Calculated properties

[G0W0@ωB97X-D3(BJ)//ωB97X-D3(BJ)] gaseous Zn(dmae), name: (2-dimethylaminoethoxo)zinc (remark: not checked against measurements): binding energy of occupied level 13 (counted from the highest, with levels of like energy grouped) = 15.0 eV, binding energy of occupied level 14 (counted from the highest, with levels of like energy grouped) = 16.0 eV, binding energy of occupied level 15 (counted from the highest, with levels of like energy grouped) = 16.0 eV, binding energy of occupied level 16 (counted from the highest, with levels of like energy grouped) = 16.2 eV, binding energy of occupied level 17 (counted from the highest, with levels of like energy grouped) = 16.5 eV, binding energy of occupied level 18 (counted from the highest, with levels of like energy grouped) = 16.5 eV
[r2SCAN meta-GGA] Zn2SnO4 (P4122) with Sb on 12.5% of the Sn sites (1.5×10²¹ cm⁻³), periodic array of neutral dopants, at the undoped r2SCAN lattice (remark: not checked against measurements): mean linear lattice strain if the cell were freed = 0.228 %, lattice strain along c if the cell were freed = 0.194 %, lattice strain perpendicular to c if the cell were freed = 0.245 %, linear lattice strain per dopant density = 1.48 Å³, calculated change in the band gap from the dopants' lattice strain alone = -0.027 eV
[ωB97M-V//ωB97X-D3(BJ)] the reactant complex of the gas-phase reaction CoCp(CO)2 + Si(OH)(OSiH3)3 → Co(OH)(CO)2 + Si(OSiH3)3(cyclo[CHCHCHCHCH]), singlet; second reactant: a molecular model of a lone silanol; surface modeled: silica (remark: not checked against measurements): enthalpy at 298 K relative to the separated reactants = -33.4 kJ/mol
[ωB97X-D3(BJ)] the transition state of the gas-phase protolysis SiHI2CH3 + HI → SiHI3 + CH4, singlet path: magnitude of the imaginary frequency = 384 cm-1, Si-H distance (additional bond between the two reactants) = 1.78 Å, Si-H Mayer bond order (additional bond between the two reactants) = 0.21, total Hirshfeld charge on the first reactant's atoms = 0.26 e
[r2SCAN+rVV10] one-third dissociated H2S monolayer on zinc-blende ZnS(110) (one molecule per surface Zn, fragments SH and H), gain peak (mostly the less bonded S-H stretch of hydrogen-bonded SH2 bonded to Zn; the lower in wavenumber of 2 such) in the infrared difference spectrum (after less before, reacting groups only, field normal to the surface, 20 cm-1 line width) of the step S-H* + SiMe3(NMe2) → S-SiMe3* + HNMe2, slab model with a cell area of 1.2 nm² (remark: not checked against measurements; the product may have lower forms): infrared intensity gained (per cell, as that of one line of the same height) = 21 km/mol
[r2SCAN+rVV10//rev-vdW-DF2] Mo(PF3)3 surface species on tetragonal MoSi2(110) with Mo and Si in the outermost layer (remark: the same calculation in rev-vdW-DF2 missed its lab check; a ligand is bound by another atom than usual): formation energy (against Mo(s), HF(g), PH3(g) and H2(g)) = -8.23 eV
[r2SCAN meta-GGA] amorphous In-Zn oxide (In:Zn = 1:1), In atom (neighbours O at 2.08, 2.11, 2.27, 2.28, 2.28 and 2.39 Å; nearest metal Zn at 3.12 Å; 3.11 Å from the defect) at interstitial H (charge +1; as a hydroxyl; nearest metals Zn at 2.5 Å, In at 2.6 Å, In at 2.6 Å, In at 2.7 Å and In at 3.1 Å) (remark: such values missed their lab check, which had only other elements; a learned potential made the glass; includes a lasting rearrangement of the glass; the sign means little, as η is near 1): quadrupole coupling C_Q of ¹¹⁵In = -296 MHz, field-gradient asymmetry η = 0.98
[HISS] alpha-quartz SiO2 [P3221], complex of a Ge substitutional on Si and the Na interstitial, total spin moment of 1 μB in the 0 charge state and 0 μB in the -1 charge state, with a metastable structure in the 0 charge state (remark: it has rearranged away from the named sites; one charge is never the lowest (negative U); such values missed their lab check): relaxation energy (charge 0, from the geometry of charge -1) = 1.43 eV, Huang Rhys factor (charge 0, from the geometry of charge -1) = 38, effective phonon energy (charge 0, along the 0/-1 configuration coordinate) = 31 meV, relaxation energy (charge -1, from the geometry of charge 0) = 1.52 eV, Huang Rhys factor (charge -1, from the geometry of charge 0) = 40, effective phonon energy (charge -1, along the 0/-1 configuration coordinate) = 32 meV
[r2SCAN ΔSCF on r2SCAN+rVV10 geometries] hydroxylated monoclinic HfO2 (001) facet with 7.6 μ-OH groups per nm², N atom (in C8H24N4Ta; bonded to 2 C and Ta, and to Hf of the surface; one of 2 alike) of the adsorbed product of the step O-H* + Ta(NMe2)5 → O-Ta(NMe2)4* + HNMe2, 0.95 nm⁻² coverage (remark: not checked against measurements; the product may have lower forms): core-level N 1s binding-energy shift (relative to N bonded to 2 C and Ta in gaseous Ta(NMe2)5, a mean over 5 such atoms) = -0.07 eV, initial-state part of the N 1s shift (relative to N bonded to 2 C and Ta in gaseous Ta(NMe2)5, a mean over 5 such atoms) = 1.01 eV, final-state (screening) part of the N 1s shift (relative to N bonded to 2 C and Ta in gaseous Ta(NMe2)5, a mean over 5 such atoms) = -1.08 eV
[r2SCAN meta-GGA] amorphous indium gallium zinc oxide with an atomic ratio of In:Ga:Zn = 1:2:1, Zn atom (bonded to 6 O; to 5 O without the defect; 2.33 Å from the defect) at interstitial H (charge -1; as a hydroxyl; nearest metals Zn at 2.3 Å, Zn at 2.4 Å, Zn at 2.6 Å, Ga at 2.8 Å and Ga at 3.5 Å) (remark: such values missed their lab check; a learned potential made the glass; metals trap two of the electrons, and in HSE06 such forms are almost never as stable as charge +1; includes a lasting rearrangement of the glass): quadrupole coupling C_Q of ⁶⁷Zn = -16.5 MHz, field-gradient asymmetry η = 0.57
[RPBE on r2SCAN+rVV10 geometries] a shorted capacitor of wurtzite AlN (0001) between Ru(0001) electrodes, 8 cation planes thick, hcp Ru strained to fit the film, abrupt single-domain model, with 1/3 N removed for each outermost cation at its top interface, at the top electrode (remark: the same calculation in r2SCAN+rVV10 missed its lab check; a band edge may be pinned at the Fermi level; includes any change in the interface's bonding): change in the electron barrier on polarization switching (pointing away from the electrode minus toward it) = 1.82 eV
[r2SCAN+rVV10] otherwise clean Si0.5Ge0.5(001)-2×1, strained to the lattice of Si (−2.0%), reaction GeH2* → GeH* + H* (decomposition of an adsorbed fragment; the group's H moves to a surface Si atom that is two bonds from its site) bridging the two atoms of one dimer (Si and Si), 2.36 nm² cell (remark: one random arrangement of the alloy; the path was followed in a higher electronic state): zero-point correction to the reaction energy = -0.01 eV